First-principles data

When phosphorus-site selenium (site 4 of 4) in monoclinic In₂Ga₃P₄Sb (space group Cm, monoclinic) (1 in every 12 substituted) is calculated with r²SCAN+SOC, the energy of substitution is 0.37 eV.